In2GaP3 [Imm2], +0.8% uniaxial strain along [010]
functional: DFT (PBE)
average electron effective mass: 0.07 m_0

BiSb5Se9, sheet, +0.8% uniaxial strain in its plane, at right angles to a shortest lattice vector
functional: DFT (PBEsol)
average electron effective mass: 0.11 m_0

NbTaSb2O10 [Pm]
functional: DFT (r2SCAN)
average electron effective mass: 0.55 m_0

Sr2Cl2BrI [R3m], ε_biax = +3.6% in the (0001) plane
functional: DFT (PBE)
average electron effective mass: 0.35 m_0

Li2H6SeSO10 [P1], ε_biax = +1.6% in the (010) plane
functional: DFT (PBEsol)
average electron effective mass: 0.90 m_0

SnBr4 (tetrabromostannane) [P2_1/c], 6 GPa
functional: DFT-LDA
average electron effective mass: 0.33 m_0

CrSiTe3 [R-3]
functional: rev-vdW-DF2
average electron effective mass: 1.02 m_0

InGa3P4 [Pm]
functional: DFT (PBE)
average electron effective mass: 0.11 m_0

In2Al3N5 [R-3m], +2.4% biaxial strain in the (0001) plane, other dimensions held
functional: DFT-LDA
average electron effective mass: 0.31 m_0

PbZrO3 (lead(II) zirconate) [P4mm], ε_biax = -2% in the (001) plane
functional: PW91
average electron effective mass: 0.33 m_0

Ba3In2O3Se3 [Imm2], on the lattice of Ba3In2O3S3
functional: DFT (r2SCAN)
average electron effective mass: 0.40 m_0

ScTaO4 [I-4m2], +3% uniaxial strain along [100], other dimensions held
functional: GLLB-SC
average electron effective mass: 0.67 m_0

tetragonal hafnium(IV) oxide
functional: SCAN
average electron effective mass: 0.89 m_0

HfZrO4 [Pmmn], -2% biaxial strain in the (001) plane
functional: revTPSS
average electron effective mass: 0.98 m_0

GeSi2O6 [C222], uniaxially strained by +0.5% along [001]
functional: DFT (r2SCAN)
average electron effective mass: 0.54 m_0

CdZnSn2O6 [R3]
functional: DFT (PBE)
average electron effective mass: 0.16 m_0